Crystal  Symmetry  Case  Method  Remark  Result
RuAl intermetallic  Pm3̄m  substitutional-interstitial Mn-O pair (Mn on the Al site), CsCl structure type, 108 lattice sites, pair separation 3.38 Å, no common host nearest neighbours, O with 2 Al and 2 Ru nearest neighbours  DFT-r2SCAN  -  minimum O-Al distance 1.81 Å
stibnite Sb₂S₃  -  Cd incorporated on the Sb sublattice, 4c site, 6-fold coordinated by sulfur, average site–S distance 2.84 Å  DFT-HSE06  -  d_NN(Cd–S) at q = +1 2.56 Å; off-center displacement of Cd (charge state +1) 0.87 Å; d_NN(Cd–S) at q = -1 2.54 Å; off-center displacement of Cd (charge state -1) 0.53 Å
CaMgSi₂O₆ in the amorphous state  -  reaction Mg-O + NH3 → Mg-NH2 + H-O of one molecule with one Mg-O bond, at one 2.19 Å bond picked as typical, with the attacked Mg bonded to 6 O, and the leaving O to 1 Si, 2 Mg and 1 Ca at angles of 93°, 113° and 138° to the bond  rev-vdW-DF2 on r²SCAN+rVV10 geometries  barely checked against measurements; a learned potential made the glass; other bonds change too; probably about 0.2 eV too low, to judge by coupled cluster on molecules; the search is unsure in glasses with a metal  TS energy (relative to the isolated molecule and bare glass) 1.78 eV
cation-codoped polar orthorhombic HfO₂ containing Sr (3.12% of cation sites) and W (3.12% of cation sites)  -  σ = 0, single SQS configuration, Hf₃₀SrWO₆₄  DFT-r2SCAN  not checked against measurements  a 5.264 Å; b-axis length 5.045 Å; c-axis lattice constant 5.077 Å
solid Ti(C9H15N2)(C5H5)Cl2 (C9H15N2 has SMILES CC(C)c1cc(C(C)C)[n-]n1)  -  molecular crystal, sp. gr. P21/c, Z(primitive) = 12  r²SCAN+rVV10//rev-vdW-DF2  the same calculation in rev-vdW-DF2 missed its lab check on differences between like compounds  vibrationless sublimation energy Δ_subE at 0 K 132.6 kJ mol⁻¹; heat of sublimation at 298 K (approximated as static energy − 2RT) 127.7 kJ mol⁻¹
hafnium zirconium oxide (HfZrO₄)  Pc  complex of Ta incorporated on the Hf sublattice and interstitial H, μ_tot(q = -1) = 1 μB, μ_tot(q = -2) = 0 μB, q = -1 in a metastable atomic configuration  HISS  -  generalised configuration coordinate offset ΔQ between the -1 and -2 charge states 4.86 amu^½ Å; maximum atomic displacement between charge states -1 and -2 0.45 Å
the reaction Rh(hfac)(CO)2* → Rh(CF3C(O)CC(CF3)O)(CO)2* + H* on Rh(211) precovered with 5.6 NH per nm²  -  1.78 nm² cell, hfac: hexafluoroacetylacetonate  RPBE//rev-vdW-DF2  it binds differently on the clean surface  coverage-induced shift of the transition-state energy from its clean-surface value, both relative to the gas phase 1.56 eV
a single Hf adatom on Ag(100)  -  -  transition-state theory on r²SCAN+rVV10  this method missed its lab check on barriers; the prefactor is assumed, and may be tenfold off  rate per path of the adatom exchange mechanism with a surface-layer atom at 25 °C 1.5e+06 s⁻¹; rate per path of the adatom exchange mechanism with a surface-layer atom at 100 °C 2.5e+07 s⁻¹; rate per path of the adatom exchange mechanism with a surface-layer atom at 250 °C 6.4e+08 s⁻¹; rate per path of the adatom exchange mechanism with a surface-layer atom at 400 °C 3.9e+09 s⁻¹
amorphous InGaZnO4 (cooled at 270 K/ps)  -  O atom (bonded to 1 In, 2 Ga and 1 Zn; to 1 In and 2 Ga without the defect; 3.91 Å from the defect) at an O vacancy with one H 3.5 Å away (charge -1; as H on metal; the missing O was bonded to 1 In and 3 Zn; the metals nearest to the vacant site are In at 1.6 Å, In at 1.8 Å, Zn at 2.0 Å, Zn at 3.6 Å and In at 3.9 Å)  DFT-r2SCAN  not checked against measurements; a learned potential made the glass; metals trap two of the electrons, and in HSE06 such forms are almost never as stable as charge +1; includes a lasting rearrangement of the glass; without the cell's charged background, about 0.2 eV higher per unit of positive charge; with the core hole its sign may differ  initial-state contribution to the O 1s binding energy shift from the average over O atoms in the defect-free film 0.30 eV; O 1s BE shift (initial state only, same atom, defective minus pristine) -0.03 eV
a-InGaZnO (In:Ga:Zn = 1:1:2)  -  O atom (bonded to 1 In, 1 Ga and 1 Zn; 3.62 Å from the defect) at an O vacancy holding one H (charge -1; as H on metal; the missing O was bonded to 1 In, 1 Ga and 2 Zn; nearest metals In at 1.7 Å, Zn at 2.1 Å, Zn at 2.2 Å, Ga at 2.6 Å and Ga at 3.5 Å)  DFT-r2SCAN  not checked against measurements; a learned potential made the glass; metals trap two of the electrons, and in HSE06 such forms are almost never as stable as charge +1; without the cell's charged background, about 0.2 eV higher per unit of positive charge; with the core hole its sign may differ  initial-state contribution to the O 1s binding energy shift from the average over O atoms in the defect-free film -0.25 eV; O 1s BE shift (initial state only, same atom, defective minus pristine) -0.61 eV
cation-codoped polar orthorhombic ZrO₂ containing Ca (3.12% of cation sites) and Nb (6.25% of cation sites)  -  stress-free cell, one SQS of composition Zr₂₉Nb₂CaO₆₄, uniform +P to -P reversal, polar ↔ spacer layers  DFT-r2SCAN  not checked against measurements; another path to the same state is lower  ferroelectric switching energy barrier 67.3 meV per formula unit
3C-SiC  -  Be incorporated on the Si sublattice, 3C polytype, charge 0, spin 1, about C2v symmetry, nucleus: Si with 4 C at 1.86 to 1.89 Å, 3.66 Å from the atom with the most spin, mean of 2 alike  DFT-HSE06  -  Voronoi spin population of the atom 0.000 electrons; net s-electron spin within the atom's projector augmented-wave sphere -0.001 electrons; atomic d spin population ρ_d (PAW sphere) 0.002 electrons